Crystal  Symmetry  System  Functional  Result
Rb2RuCl4Br2 (100) surface  I4/mmm  7.1 Å film  PBEsol  workfunction 5.79 eV
CaAg2GeS4 (100) surface  I222  13.5 Å film  r2SCAN  mean NN distance 2.395 Å; film thickness (nucleus to nucleus) 13.35 Å; separation of the closest pair of atoms 2.219 Å
Ti2NbRu6Al3 (10-10) surface  P-3m1  7.4 Å film  r2SCAN+SOC  workfunction 4.13 eV
ZnVO3 (001) surface  P-1  10.0 Å film  r2SCAN+rVV10  magnetization M 0.20 μB/atom